First-principles data

Mo(111) with F at the transition state for inward diffusion (the most weakly bound atom of an adsorbed layer of 5.8 F atoms/nm² (3 per cell), with the others left on the surface, between its most stable site up to 2.15 Å deep and that 2.15 to 4.3 Å deep) was studied in rev-vdW-DF2, where its vibrational frequency of F in the fixed host (lower of two modes across the path) equals 378 cm⁻¹ and its vibrational frequency of F in the fixed host (higher of two modes across the path) equals 624 cm⁻¹.
atomic fluorine adsorbed on the Si–Ti-terminated (0001) surface of Ti₅Si₃ (the most weakly bound atom of an adsorbed layer of 4.2 F atoms/nm² (2 per cell), with the others left on the surface, most stable site) was studied in rev-vdW-DF2, where its vibrational frequency of F in the fixed host (lowest of three modes) equals 103 cm⁻¹, its vibrational frequency of F in the fixed host (middle of three modes) equals 152 cm⁻¹ and its vibrational frequency of F in the fixed host (highest of three modes) equals 565 cm⁻¹.
Si-terminated IrSi(011) with subsurface interstitial F (axes b < a < c, 1.3 F atoms/nm², most stable site 2.15 to 4.3 Å deep) was studied in rev-vdW-DF2 (remark: a whole plane shifted sideways, so it may depend on the slab's size), where its vibrational frequency of F in the fixed host (lowest of three modes) equals 254 cm⁻¹, its vibrational frequency of F in the fixed host (middle of three modes) equals 363 cm⁻¹ and its vibrational frequency of F in the fixed host (highest of three modes) equals 475 cm⁻¹.
subsurface interstitial F under the Ni/Si-terminated NiSi(010) surface (axes b < a < c, the most weakly bound atom of an adsorbed layer of 5.2 F atoms/nm² (3 per cell), with the others left on the surface, most stable site 2.15 to 4.3 Å deep) was studied in rev-vdW-DF2, where its vibrational frequency of F in the fixed host (lowest of three modes) equals 192 cm⁻¹, its vibrational frequency of F in the fixed host (middle of three modes) equals 280 cm⁻¹ and its vibrational frequency of F in the fixed host (highest of three modes) equals 507 cm⁻¹.
subsurface interstitial F under the Al-terminated γ-TiAl(110) surface (indices of the four-atom cell, the most weakly bound atom of an adsorbed layer of 10.2 F atoms/nm² (7 per cell), with the others left on the surface, most stable site up to 2.15 Å deep) was studied in rev-vdW-DF2 (remark: metastable, as a structure with another adatom moved lies lower), where its vibrational frequency of F in the fixed host (lowest of three modes) equals 215 cm⁻¹, its vibrational frequency of F in the fixed host (middle of three modes) equals 255 cm⁻¹ and its vibrational frequency of F in the fixed host (highest of three modes) equals 421 cm⁻¹.
one fluorine atom introduced into the amorphous Hf₄₁Si₁₁N₄₈ structure (in one cell, at the most stable site, with nearby atoms Hf 2.10, Hf 2.15, N 2.67 Å away) was studied in r²SCAN (remark: a learned potential made the glass), where its vibrational frequency of F in the fixed host (lowest of three modes) equals 148 cm⁻¹, its vibrational frequency of F in the fixed host (middle of three modes) equals 242 cm⁻¹ and its vibrational frequency of F in the fixed host (highest of three modes) equals 477 cm⁻¹.